Crystal & Space group & Method & Largest lasting moment of a d shell in the paramagnet [μB] & Largest instantaneous moment of a d shell [μB] \\
\hline
FeTl5Cd & Ama2 & PBEsol+DMFT & 2.569 & 2.725 \\